Crystal & Space group & Theory & Minimum atomic pair distance r_min [angstrom] \\
\hline
lithium monoarsenide & P21/c, No. 14 & DFT-PBEsol & 2.473 \\